First-principles data

A pair made of a single vacancy and the O interstitial (V_Si–O_i) in diamond cubic Si (space group Fd-3m) (charge +1, spin 1/2, about C2v symmetry, nucleus: Si with 3 Si at 2.32 to 2.33 Å, with the most spin, mean of 2 alike) was studied in HSE06 (remark: the isotropic part lacks core polarization), where its isotropic ²⁹Si hyperfine parameter A_iso equals -69.5 MHz and its b(²⁹Si) (A∥ = a + 2b) equals -35.1 MHz.
A pair made of B substituting for C and the O interstitial (B_C–O_i) in 4H-SiC (4H polytype, charge 0, spin 1/2, on the hexagonal site of C, about Cs symmetry, nucleus: Si with 4 C at 1.88 to 1.89 Å, 4.66 Å from the atom with the most spin) was studied in HSE06 (remark: this charge is never the stable one; the isotropic part lacks core polarization), where its isotropic ²⁹Si hyperfine parameter A_iso equals -34.6 MHz and its b(²⁹Si) (A∥ = a + 2b) equals -4.81 MHz.